r²SCAN-D4/SMD//B3LYP-D4 with 12 explicit outer waters gives the aqueous half-reaction [Ce(H2PO4)(H2O)8]³⁺ + e⁻ ⇌ [Ce(H2PO4)(H2O)7]²⁺ + H2O (ligand, in any protonation state: phosphate) (remark: the method's mean absolute error on like measurements is 0.30 V; Ce's f orbital was held fixed, which can move it by several kJ/mol) a standard half-cell reduction potential versus SHE of 1.14 V.